Computed values

- reaction Ni(tmeda)Cl2* + Al(CH3)2* → Ni(tmeda)Cl* + Al(CH3)2Cl* on Ni(111), tmeda: tetramethylethylenediamine: harmonic transition-state theory on optB88-vdW//rev-vdW-DF2 (remark: the same calculation in rev-vdW-DF2 missed its lab check on barriers; the path may rise further; only an estimate, as no saddle converged) log10 of the forward rate constant in s⁻¹ (200 °C, per site at unit coverages) 13.0, log10 of the forward rate constant in s⁻¹ (300 °C, per site at unit coverages) 13.1, log10 of the forward rate constant in s⁻¹ (400 °C, per site at unit coverages) 13.1
- reaction Ir(EtCp)(CO)2* + O* → Ir(EtCp)(CO)* + CO2* on Ir(111) precovered with 7.4 O per nm², slab cell with a surface area of 1.61 nm²: harmonic transition-state theory on rev-vdW-DF2 (remark: this method missed its lab check on clean surfaces' barriers; may be too fast, as any rise to the separated fragments isn't counted) log10 of the forward rate constant in s⁻¹ (200 °C, per site at unit coverages) -6.2, log10 of the forward rate constant in s⁻¹ (300 °C, per site at unit coverages) -2.8, log10 of the forward rate constant in s⁻¹ (400 °C, per site at unit coverages) -0.5